Calculated properties

When the (010) surface of Pb4SnSSe4 (space group C2/m) (8.5 Å film) is calculated with revTPSS, the ionization potential is 4.40 eV.
When a (112̄0)-oriented surface of PrTlTe₂ (space group R3̄m, No. 166) (slab thickness = 4.5 Å) is calculated with r²SCAN, the ionization potential is 5.13 eV.
When a (1 0 0)-oriented surface of GaAl₂AsSb₂ (space group I4̄m2, No. 119) (slab thickness = 4.2 Å) is calculated with r²SCAN+D3(BJ)-ATM, the ionization potential is 5.18 eV.
When a (1 0 0)-oriented surface of BaSr₂RhO₅ (space group Immm, No. 71) (slab thickness = 3.8 Å) is calculated with r²SCAN, the ionization potential is 2.66 eV.
When a (112̄0)-oriented surface of KLuO₂ (space group R3̄m, No. 166) (slab thickness = 8.4 Å) is calculated with PBEsol, the ionization potential is 3.51 eV.
We ran r²SCAN+rVV10 on a (1 0 0)-oriented surface of InMnF₃ (space group Ama2, No. 40) (slab thickness = 6.1 Å) (remark: not the ground state) and found that its ionization potential is 5.11 eV.
We ran LDA on a (1 0 0)-oriented surface of MgZn₂WN₄ (space group I4̄2m, No. 121) (slab thickness = 11.7 Å) and found that its ionization potential is 6.01 eV.
We ran SCAN+rVV10 on the (100) surface of InGaAl3P5 (space group Imm2) (7.8 Å film) and found that its ionization potential is 5.75 eV.